Calculated properties

r²SCAN+rVV10+SOC gives TiCo2Ni3Al4 (P4mm) a near-Fermi-level density of states (DOS, window half-width ≈ 0.4 eV) of 0.634 states/eV per atom.
HISS gives Cu<sub>Ni</sub> (site 3 of 3) in orthorhombic Ca<sub>2</sub>IrNi<sub>4</sub>Sb<sub>3</sub> (No. 21) (1 in 12) a near-Fermi-level density of states (DOS, window half-width ≈ 0.4 eV) of 0.498 states/eV per atom.
HSE06 predicts that a neutral Cu vacancy in Pt2CuZn (R-3m) (36-atom cell) has a near-Fermi-level density of states (DOS, window half-width ≈ 0.4 eV) of 0.382 states/eV per atom.
HSE06 gives rhombohedral CrTaC<sub>2</sub> (No. 166) a near-Fermi-level density of states (DOS, window half-width ≈ 0.4 eV) of 0.179 states/eV per atom, a spin polarization near the Fermi level of 18.70 % and a highest spin magnetic moment among all atomic sites of 2.608 Bohr magnetons.
LDA gives a neutral Ir vacancy in Y3Ir2Pd (Cmmm) (24-atom cell) a near-Fermi-level density of states (DOS, window half-width ≈ 0.4 eV) of 0.509 states/eV per atom.
LDA (VWN) gives cubic Ca<sub>3</sub>InO (No. 221) a near-Fermi-level density of states (DOS, window half-width ≈ 0.4 eV) of 0.562 states/eV per atom.
r²SCAN+D3(BJ) predicts that monoclinic Mg<sub>2</sub>ScCu (No. 12) has a near-Fermi-level density of states (DOS, window half-width ≈ 0.4 eV) of 0.630 states/eV per atom.
PBEsol+D3(BJ) gives Ge<sub>O</sub> (site 2 of 2) in paramelaconite (Cu<sub>4</sub>O<sub>3</sub>) (16.7% Ge) a near-Fermi-level density of states (DOS, window half-width ≈ 0.4 eV) of 0.389 states/eV per atom, a total magnetization of the cell of 0.002 Bohr magnetons and a highest spin magnetic moment among all atomic sites of 0.005 Bohr magnetons.